WMoIrCu (Pmm2) (at 20 GPa) was studied in LDA, where its calculated band gap equals 0.0 eV. Within GGA-PBEsol, Na2AlFeO4 (P2/m) is found to have a largest spin moment on one atom of 3.859 μB. In5GaAs3Sb3 (Pmm2) (+1.5% (100) biaxial strain) was studied in r²SCAN, where its lattice constant a equals 4.383 Å, its lattice constant b equals 4.504 Å, its lattice constant c equals 19.09 Å, its density equals 5.438 g/cm³, its mean distance to the nearest neighbour equals 2.700 Å and its shortest distance from As to its first shell of neighbours equals 2.568 Å. Within MVS, Zr4RuCo (I422) is found to have a reflectance at 589 nm of 57.76 %, a refractive index at 589 nm of 3.431, an extinction coefficient at 589 nm of 3.586, a refractive index at 193 nm of 1.087 and an extinction coefficient at 193 nm of 2.295. Within PET-OMat-S (machine-learned potential), ZrOsCoGa (F-43m) is found to have a volume of 15 Å³/atom. Within HSE, Ba6MgAu (I4/mmm) is found to have a volume of 52 Å³/atom. Within OFR2, MgSc2Ir (P4/mmm) (+0.5% biaxial strain in the (110) plane) is found to have a volume of 20 Å³/atom. AlBN2 (P2_1/m) was studied in HSE06+D3(BJ), where its calculated band gap equals 0.0 eV. Nb11Ru (Immm) was studied in r²SCAN, where its volume equals 18 Å³/atom. BeMg2Zn2SeTe4 (Cm) was studied in GGA-PBEsol, where its electron effective mass equals 0.18 m_e. BaYAgTe3 (Cmcm) was studied in PET-OMAD-S (machine-learned potential), where its bulk modulus equals 36 GPa. Within GGA-PBEsol, MnFe2Al4 (R-3m) (at 10 GPa) (remark: doubtful) is found to have a density of states within about 0.4 eV of the Fermi level of 0.433 states/eV per atom and a largest spin moment on one atom of 2.694 μB. HgHfN2 (P3m1) was studied in r²SCAN, where its electron effective mass equals 0.14 m_e. GaAlSb2 (R3m) was studied in r²SCAN, where its volume equals 29 Å³/atom. NaLi5Se6 (R32) was studied in r²SCAN, where its density equals 3.638 g/cm³, its mean distance to the nearest neighbour equals 2.685 Å, its lattice constant a equals 7.202 Å, its lattice constant c equals 16.21 Å and its mean distance from the Se site to its first shell of neighbours equals 2.657 Å. Within GGA-PBEsol, V4CdO10 (Amm2) is found to have a formation energy of -2.2 eV/atom.